DFT results

Q: What does hybrid DFT (HSE06) give for a C vacancy near the interface of SiO2 on 4H-SiC(11-20) (in 4H-SiC, 3.8 Å from interface 2, site coordinated by 4 Si) (remark: one site in one model; includes a wider rearrangement of the stack; the carrier is trapped on other atoms nearby; this method missed its lab check)?
A: The transition level above valence band of 4H-SiC (0/-2) is 2.78 eV, the transition level below conduction band of 4H-SiC (0/-2) is 0.35 eV, the transition level above valence band of amorphous SiO2 (0/-2) is 4.90 eV and the transition level below conduction band of amorphous SiO2 (0/-2) is 2.57 eV.